First-principles data

crystal  space group  functional  result  experiment
BaYFe4O7  P21  r2SCAN+U  magnetisation 0.064 T  -
Al1 Fe1 Zr1  Amm2, #38  r2SCAN meta-GGA  magnetisation 0.12 T; spin polarisation at Fermi level 21 %  -
Br8 Pu1 Tl3  C222, #21  r2SCAN+rVV10  magnetisation 0.11 T; spin polarisation at Fermi level 37 %  -
Co2 Ge1 Hf1  Fm-3m, #225  r2SCAN meta-GGA  magnetisation 0.43 T; spin polarisation at Fermi level 100 %  -
Br1 Fe1 Lu1  P-3m1, #164  r2SCAN+rVV10  magnetisation 0.20 T; spin polarisation at Fermi level -28 %  -
La3BeVS7  P63  r2SCAN meta-GGA  magnetisation 0.087 T  -
Ca2 Hf1 K3 O6  C2/m, #12  r2SCAN meta-GGA  magnetisation 0.063 T; spin polarisation at Fermi level -100 %  -
As1 Ir1 La4 Te2  P2/m, #10  r2SCAN+rVV10  magnetisation 0.024 T; spin polarisation at Fermi level 14 %  -
Cl8 H2 Np1  C2/m, #12  r2SCAN+rVV10  magnetisation 0.042 T  -
Co1 Fe3  Pmma, #51  r2SCAN meta-GGA  magnetisation 2.49 T; spin polarisation at Fermi level -23 %  Co1 Fe3 (phase not stated): saturation magnetisation 2.504 T (298 K)
I7 Mn3 Se1  P3m1, #156  r2SCAN+U+rVV10  magnetisation 0.40 T; spin polarisation at Fermi level 100 %  -
VNi3Pt3  P63/m  r2SCAN meta-GGA  magnetisation 0.26 T; spin polarisation at Fermi level -54 %  -
NaCaFeAmO6  F-43m  r2SCAN+U  magnetisation 0.73 T  -
Sr4Ce3NpN8  R-3m  r2SCAN meta-GGA  magnetisation 0.13 T  -
Mg1 Np3 O12 Rb2  C2/m, #12  r2SCAN+U  magnetisation 0.037 T  -
Mn1 Ni3  Pmmm, #47  r2SCAN meta-GGA  magnetisation 1.45 T; spin polarisation at Fermi level -54 %  Mn1 Ni3 (Pm-3m): saturation magnetisation 1.13 T (aged for maximum atomic ordering, approximate value)
K6Zn3F14  P3  r2SCAN meta-GGA  magnetisation 0.058 T  -
As4 Co7  Amm2, #38  r2SCAN meta-GGA  magnetisation 0.039 T; spin polarisation at Fermi level -3 %  -
Mn5 O8  R-3m, #166  r2SCAN+U  magnetisation 0.68 T  -
Ca4 N8 Pu1 Zr3  R-3m, #166  r2SCAN meta-GGA  magnetisation 0.21 T  -
Ni5 Rh1 Se8  F-43m, #216  r2SCAN meta-GGA  magnetisation 0.024 T; spin polarisation at Fermi level 26 %  -
Br12 Sn5 Tl1  C2/m, #12  r2SCAN+rVV10  magnetisation 0.019 T; spin polarisation at Fermi level -79 %  -
Fe5 Mn2 V1  I4/mmm, #139  r2SCAN meta-GGA  magnetisation 1.95 T; spin polarisation at Fermi level -71 %  -
Ga3 Mn1 Rh4  R-3m, #166  r2SCAN meta-GGA  magnetisation 0.50 T; spin polarisation at Fermi level 4 %  -